First-principles data

1. acetic acid-induced Ga–N scission in Ga(OH)2(H2O)-NHGa(OH)2(H2O) (a cluster mimicking GaN) in aqueous medium, microsolvated by 3 extra waters, 1 mol/L etchant, metal binds the entering ligand first: PBE0-D3(BJ)/SMD//B3LYP-D4 (remark: this method missed its lab check; includes the metal's uptake of water; the metal may hold too few waters; forms with a further bridge, which can be much lower, were left out) Gibbs free energy of the reactant complex relative to the separated reactants at 25 °C -13.2 kJ mol⁻¹, G(TS1) − G(separated reactants) for Ga–O bond formation with H transfer at 25 °C 7.4 kJ mol⁻¹, free energy at 25 °C of the intermediate with the bond unbroken and a new non-aqua ligand on the metal centre, relative to the isolated reactants -11.1 kJ mol⁻¹, ΔG‡(TS2) with respect to the separated reactants for Ga–N bond scission at 25 °C 30.6 kJ mol⁻¹, product-complex free energy at 25 °C, referenced to the free reactants -35.5 kJ mol⁻¹
2. alpha-quartz SiO2 [P3221], Te on O's site, in its lowest form at each charge: r²SCAN (remark: not checked against measurements) minimum principal component of the elastic dipole tensor for q = 0 (positive = expansive) 7.3 eV, middle principal value of the elastic dipole tensor P_ij at q = 0 (positive = expands the crystal) 10.4 eV, maximum eigenvalue of the elastic dipole tensor P_ij for q = 0 (positive = expansive) 19.3 eV
3. regular Hf-O bonding site near the all-amorphous interface of HfO2 on InGa3Zn2O8, 3.0 Å into the amorphous HfO2 from interface 1, total charge 0, reaction: Hf-O + H2O → Hf-OH + H-O: HISS (remark: one path at one site in one model; an end point may not be fully relaxed; may include a change elsewhere in the stack; the products have a lower arrangement; not checked against measurements) energy of the reaction-path end point relative to the neutral site and H2O at infinite separation 0.39 eV
4. gas-phase bond fission of Mg(SiH3)Cl yielding Mg(SiH3) + Cl: r2SCAN-D4//ωB97X-D3(BJ) (remark: not checked against measurements) dissociation energy at 0 K 4.79 eV
5. a shorted capacitor of polar (Pca21) Hf0.5Zr0.5O2 (111) between Ru(0001) electrodes, 6 cation planes thick, ordered alloy, hcp Ru strained to fit the film, abrupt single-domain model, polarization counted from cubic fluorite, with 1 O removed for each outermost cation at its top interface, polarized away from the top interface: r2SCAN+rVV10 (remark: not checked against measurements; includes any change in the interface's reconstruction) relative formation energy ΔE_f (stoichiometric interface as zero, O2 reservoir at 0 K, uncorrected) 4.24 eV per O removed
6. non-crystalline InGaZnO4 formed by cooling at 3 kelvin per picosecond, O atom (bonded to 2 In and 1 Zn; 3.14 Å from the defect) at an O vacancy holding one H (charge +1; as H on metal; the missing O was bonded to 2 Ga and 2 Zn; nearest metals Zn at 1.6 Å, Zn at 2.2 Å, Ga at 2.3 Å, Ga at 2.6 Å and Ga at 3.5 Å): r²SCAN (remark: such values missed their lab check; a learned potential made the glass) ¹⁷O quadrupole coupling constant (C_Q) 5.05 MHz, η_Q 0.41
7. SnLiS2 [R-3m], r2SCAN lattice parameters and atomic positions: HSE06 + Boltzmann transport with a constant relaxation time (remark: the same calculation in r2SCAN missed its lab check on Hall coefficients for a constant mean free path; the lattice has imaginary phonons at 295 K in one or more functionals; the mean Hall coefficient's sign depends on the scattering that is assumed) ordinary R_H at 295 K (H ∥ a, low-field limit, negative if electron-like) 1.09 ×10⁻¹⁰ m³/C, initial slope dρ_H/dB of the ordinary Hall resistivity at 295 K for B ∥ c (negative if electron-like) -3.51 ×10⁻¹⁰ m³/C, direction-averaged ordinary low-field Hall coefficient R_H at 295 K (negative for electrons) -0.440 ×10⁻¹⁰ m³/C
8. amorphous MoO3 with 4.1 OH per nm² (a model of molybdenum's native oxide), reaction O-H* + Mo(NtBu)2(NMe2)2 → O-Mo(NtBu)2(NMe2)* + HNMe2 (Mo(NtBu)2(NMe2)2 = bis(tert-butylimido)bis(dimethylamido)molybdenum), 1.46 nm² cell, gas at 10 Pa: transition-state theory on rev-vdW-DF2//r2SCAN+rVV10 (remark: not checked against measurements; an upper limit; one patch of a glass that a learned potential made) k_B T² d ln k_des/dT for the gaseous product at 250 °C 0.57 eV, log10 of the rate coefficient for desorption of the gaseous product in s⁻¹ at 250 °C 11.8
9. HBr on 1 ML CH3-capped Si(111) (one CH3 atop each top Si), associative (non-dissociative) adsorption at 0.87 nm⁻²: r2SCAN+rVV10 surface deformation energy 0.00 eV, distortion energy of the adsorbate, E_dist,ads 0.00 eV, ΔE_int of the deformed adsorbate and slab -0.15 eV, nonlocal dispersion component of E_ads -0.08 eV, change in zero-point energy upon adsorption 0.02 eV, highest harmonic vibrational frequency of the adsorbate 2559 cm-1
10. the reaction CH3C(O)CC(CH3)O* → CH3C(C)O* + CH3CO* on Ir(111): RPBE//rev-vdW-DF2 forward barrier E_a,fwd, referenced to the adsorbed reactant 0.88 eV
11. an intermediate of the gas-phase oxidative addition Ru(C2H5)Cp(CO) + CH4 → RuH(C2H5)(CH3)Cp(CO), singlet, with both the old and the new bonds: r2SCAN-D4//ωB97X-D3(BJ) (remark: not checked against measurements) ΔH(298 K) relative to separated reactants 39.5 kJ mol⁻¹
12. amorphous Al2O3 surface with an OH density of 7.2 nm⁻², reaction MoCl5 → MoCl4* + Cl* at a full inhibitor layer of dichlorodimethylsilane (bound by SiMe2Cl2 + H* → SiC2H6Cl* + HCl; 3.6 per nm²), less one molecule per cell,, 1.11 nm² periodic slab model: r2SCAN+rVV10 (remark: one patch of a glass that a learned potential made; the slab has a lower form) Mo–O distance between the reacting atoms in the transition state 2.79 Å, Cl–Al distance between the reacting atoms in the transition state 2.50 Å, Mo–Cl distance between the reacting atoms in the transition state 2.35 Å, O–Al distance between the reacting atoms in the transition state 1.81 Å
13. gas-phase dissociation Ti(NMe2)4 → Ti(NMe2)3 + NMe2: B2GP-PLYP-D3(BJ)//ωB97X-D3(BJ) (remark: not checked against measurements) dissociation energy at 0 K 3.64 eV
14. the reaction MoI* → Mo* + I* on Mo(110): r2SCAN+rVV10//rev-vdW-DF2 (remark: this method puts whole depositions too far uphill) reaction energy E_rxn, non-interacting separate adsorbates -0.11 eV
15. GaPtLu [Pnma], r²SCAN geometry, b < a < c setting: r²SCAN ballistic conductance per unit area across the (111) plane 0.546 ×10¹⁵ S/m²
16. hydroxylated wurtzite ZnO(0001) with 5.6 bridging OH/nm², reaction O-H* + SnI4 → O-SnI3* + HI (first ligand exchange), 1.08 nm² simulation cell: RPBE//r2SCAN+rVV10 (remark: r2SCAN+rVV10 missed its lab check on barriers; the polar slab has an unscreened field) E_a from an intermediate 1.77 eV, E_TS relative to separated reactants 0.68 eV, ΔE‡_rev (referenced to an intermediate) 0.61 eV, overall activation energy, largest rise from any state to a later one, with desorption included 1.77 eV